Calculated properties

Q: What does HSE give for Oᵢ–Zr_Si in alpha-quartz silica in P3₂21 (in its lowest form at each charge) (remark: the supercell may bias an open shell's anisotropy; depends on the cell's size; it may have changed its form; not checked against measurements)?
A: The transition level above the valence band top at +2% biaxial strain in the (001) plane (-1/-2) is 3.899 eV.